First-principles data

Fe2 O6 Sb1 [Cm, monoclinic] / DFT (r2SCAN) / net magnetic moment μ: 0.00 Bohr magnetons per atom
Ca1 K2 Se4 Zr1 [P2/c, monoclinic] / r2SCAN+rVV10 / net magnetic moment μ: 0.00 Bohr magnetons per atom
Cs3 Fe1 Se3 [C2/m, monoclinic] / r2SCAN+rVV10 / net magnetic moment μ: 0.00 Bohr magnetons per atom
Ag2 Ba1 Se4 Sn1 [I222, orthorhombic] / r2SCAN+rVV10 / net magnetic moment μ: 0.00 Bohr magnetons per atom